DFT results

Calculations on the (010) W3Mo2Ni surface (Amm2) (film thickness 6.4 Å) with DFT-r2SCAN yield a work function Φ of 4.20 eV.

With optPBE-vdW, we obtain for a thin film exposing the (110) face of Ca5PdAu4 (~8 Å thick, outermost Au replaced by Li) a work function Φ of 3.32 eV.